Q: What does DFT (r2SCAN) give for rock-salt HoSe (Fm-3m)?
A: The unscreened Drude plasma energy is 6.72 eV, the lowest plasmon energy is 2.88 eV, the width Δ(ħω) of the transparency band above the plasmon is 0.00 eV, the plasmonic quality factor −ε_1/ε_2 at 633 nm is 3.0, the fraction of incident sunlight absorbed by an opaque specimen is 27 % and the visible light transmittance of a 10 nm film is 77 %.

Q: What does DFT (r2SCAN) give for Zr3CoAl3Ge2 (P-62m)?
A: The unscreened Drude plasma energy is 2.79 eV, the minimum unscreened plasma energy over polarizations is 2.71 eV, the lowest plasmon energy is 17.22 eV, the fraction of incident sunlight absorbed by an opaque specimen is 48 %, the visible light transmittance of a 10 nm film is 22 % and the spectral width of the hyperbolic regime is 0.00 eV.

Q: What does r2SCAN+rVV10 give for AuBiLa (R-3m)?
A: The unscreened Drude plasma energy is 2.82 eV, the lowest plasmon energy is 11.90 eV, the fraction of incident sunlight absorbed by an opaque specimen is 48 %, the visible light transmittance of a 10 nm film is 32 %, the spectral width of the hyperbolic regime is 0.00 eV and the mean interband ε″ (800–2500 nm) is 31.

Task: estimate the DFT (r2SCAN) result for Ge6Ti5Zr5 (Amm2).
Answer: unscreened Drude plasma energy 2.48 eV, minimum unscreened plasma energy over polarizations 2.14 eV, lowest plasmon energy 17.85 eV, fraction of incident sunlight absorbed by an opaque specimen 48 %, visible light transmittance of a 10 nm film 20 % and spectral width of the hyperbolic regime 0.00 eV